First-principles data

At the B3LYP-D4/C-PCM with no outer waters level, the aqueous species Ru(NH₃)₂(H₂O)₄³⁺ (octahedral, S = 1/2) shows a Ru–N(ammine) bond distance of 2.070 angstrom, a shortest ruthenium–water bond length of 2.030 angstrom and a length of the longest ruthenium–water bond of 2.116 angstrom.